formula, symmetry, theory, mean atomic volume [Å³/atom]
Nb4GaC2P, P-6m2, DFT (r2SCAN), 14.1
Ru3Co2Rh3, Pmm2, DFT (r2SCAN), 13.1
Cu2HgGeSSe3, Cm, DFT (r2SCAN), 22.4
Pt2NiPdAu2Ga2, P4mm, PET-OMat-S (machine-learned potential), 15.2